[LAK on r2SCAN geometries] amorphous form of InGaZnO₄, O atom (bonded to 2 Ga and 1 Zn; 2.63 Å from the defect) at interstitial H (charge -1; as H on metal; nearest metals Zn at 1.6 Å, Zn at 1.7 Å, Zn at 3.0 Å, Ga at 3.1 Å and Zn at 3.2 Å) (remark: such values missed their lab check; a learned potential made the glass; usually not the lowest form at this charge): ¹⁷O QCC (C_Q) = 5.45 MHz